Simulation summary

When the (110) surface plane of NiFeMn2 [#123] (8.0 Å thick) is calculated with MEAM (force field), the surface energy per unit area is 1.4 J/m².
When the (010) surface plane of demicheleite-(I) (BiSI) (4.2 Å thick) is calculated with PET-MAD-S 1.6 (machine-learned potential), the surface energy per unit area is 0.2 J/m².
We ran DFT-PBE on the (001) surface plane of NaO3Br [#198] (6.7 Å thick) (remark: doubtful: it includes the strain energy of another functional's geometry) and found that its surface energy per unit area is 0.2 J/m².
When the (110) surface plane of zinc-blende GaAs (16.3 Å thick) is calculated with WC (remark: doubtful: it includes the strain energy of another functional's geometry), the surface energy per unit area is 0.7 J/m². Measurements on it find a surface energy of 0.86 J/m² (zinc-blende, (110) face).
When the (101) surface plane of CuO [#131] (10.1 Å thick) is calculated with optB86b-vdW (remark: doubtful: it includes the strain energy of another functional's geometry), the surface energy per unit area is 0.9 J/m².
We ran BLYP on the (11-20) surface plane of CuPt-ordered Ga0.5Al0.5As [#160] (16.0 Å thick) (remark: doubtful: it includes the strain energy of another functional's geometry) and found that its surface energy per unit area is 0.5 J/m².
When the (110) surface plane of ordered Hf0.5Ti0.5Si2 [#22] (8.5 Å thick) is calculated with DFT-PBEsol (remark: doubtful: it includes the strain energy of another functional's geometry), the surface energy per unit area is 2.5 J/m².
When the (11-20) surface plane of NiRu [#166] (7.8 Å thick) is calculated with DFT-PBEsol, the surface energy per unit area is 2.9 J/m².
We ran SCAN on the (010) surface of MgCd2S3 [Imm2] (18.4 Å film) (remark: doubtful: it includes the strain energy of another functional's geometry) and found that its surface energy per unit area is 0.5 J/m².
We ran DFT (LDA) on the (110) surface plane of MgO [#225] (15.0 Å thick) (remark: doubtful: it includes the strain energy of another functional's geometry) and found that its surface energy per unit area is 2.5 J/m². As measured, MgO (Fm-3m) has a mean surface energy of 1.04 J/m² (total surface energy, extrapolated to 0 K, heat of solution).
We ran PBE+D4 on the (100) surface plane of Al2CuAg [#44] (8.7 Å thick) (remark: doubtful: it includes the strain energy of another functional's geometry) and found that its surface energy per unit area is 1.4 J/m².
We ran DFT-PBE on the (010) surface plane of WTaO4 [#65] (7.1 Å thick) and found that its surface energy per unit area is 1.1 J/m².
When the (010) surface of NaO2 [Pnnm] (5.6 Å film) is calculated with DFT-PBEsol, the surface energy per unit area is 0.4 J/m².
When the (11-20) surface plane of Cr2Te3 [#148] (10.2 Å thick) is calculated with PET-OMat-S (machine-learned potential), the surface energy per unit area is 0.5 J/m².
When the (10-10) surface plane of Ti3CN2 [#164] (7.8 Å thick) is calculated with DFT (LDA) (remark: doubtful: it includes the strain energy of another functional's geometry), the surface energy per unit area is 3.7 J/m².
We ran AM05 on the (10-10) surface plane of HfN [#194] (13.6 Å thick) (remark: doubtful: it includes the strain energy of another functional's geometry) and found that its surface energy per unit area is 2.5 J/m².